DFT results

r2SCAN predicts that ordered Sn0.75Si0.25 (space group P-1) has a density of 5.10 g/cm³, a ΔE vs. competing phases of 61 meV per atom, a cohesive energy (E_coh) of 3.55 eV per atom and a density of states at the Fermi energy of 0.03 per eV per atom.